{"compound": "H atom transfer from adsorbed COH to the Si-terminated CoSi2(111) surface, leaving CO*", "method": "r²SCAN+rVV10//rev-vdW-DF2", "remark": "the same calculation in rev-vdW-DF2 missed its lab check", "activation energy from the adsorbed reactant [eV]": 0.60}
{"compound": "amorphous indium gallium zinc oxide with an atomic ratio of In:Ga:Zn = 4:2:3", "system": "O atom (bonded to 2 In and 1 Ga; 2.62 Å from the defect) at an O vacancy holding two H (charge +2; as one H on metal and a hydroxyl; the missing O was bonded to 1 In, 1 Ga and 2 Zn; nearest metals Ga at 1.8 Å, Zn at 2.1 Å, In at 2.5 Å, Zn at 2.9 Å and Zn at 3.5 Å)", "method": "r2SCAN", "remark": "not checked against measurements; a learned potential made the glass; without the cell's charged background, about 0.2 eV higher per unit of positive charge; with the core hole its sign may differ", "initial-state oxygen 1s core-electron binding energy minus its mean value in the film without defects [eV]": -0.30, "initial-state contribution to the O 1s binding energy shift, referenced to the same atom with no defect present [eV]": -0.10}